Computed values

Task: estimate the TASK result for PbZnSe2 (R3m).
Answer: hole mass (harmonic mean over directions) 0.525 m_e

Task: estimate the revPBE+D3(BJ)-ATM result for ScPO4 (I-4) (remark: doubtful).
Answer: hole mass (harmonic mean over directions) 3.799 m_e

Q: What does r2SCAN give for Pb2TiSnO6 (P4mm)?
A: The hole mass (harmonic mean over directions) is 0.702 m_e.

Q: What does LDA give for ordered Mo0.75W0.25S2 (Imm2) (+0.5% axial strain in the [100] direction)?
A: The hole mass (harmonic mean over directions) is 0.653 m_e, the energy relative to the unstrained cell is 0.318 meV/atom and the uniaxial stress, positive in tension is 1.186 GPa.

Task: estimate the PBE result for an atomically thin sheet of GeSe (-1.6% in-plane uniaxial strain perpendicular to the shortest lattice vector).
Answer: hole mass (harmonic mean over directions) 0.280 m_e, energy relative to the unstrained cell 1.525 meV/atom and uniaxial stress, positive in tension -0.535 N/m

Task: estimate the PBE result for Sn3HfO8 (P2/m).
Answer: hole mass (harmonic mean over directions) 1.577 m_e

Task: estimate the r2SCAN result for WO3 (Pm-3m) (+1.5% biaxial strain in the (110) plane) (remark: doubtful).
Answer: hole mass (harmonic mean over directions) 1.691 m_e

Q: What does PBE give for BaSrTi2O6 (Fm-3m) (+2.4% biaxial strain in the (001) plane) (remark: doubtful)?
A: The hole mass (harmonic mean over directions) is 1.192 m_e.

Q: What does MS2 give for Rb2KAsF6 (Fm-3m)?
A: The hole mass (harmonic mean over directions) is 2.073 m_e.

Task: estimate the PBE result for PbZnSSe (Pmm2).
Answer: hole mass (harmonic mean over directions) 0.595 m_e

Task: estimate the PBE+D3 result for SiO2 (P6422) (-2.4% biaxial strain in the (0001) plane) (remark: doubtful).
Answer: hole mass (harmonic mean over directions) 2.107 m_e

Task: estimate the r2SCAN result for PbF2 (P41212).
Answer: hole mass (harmonic mean over directions) 2.757 m_e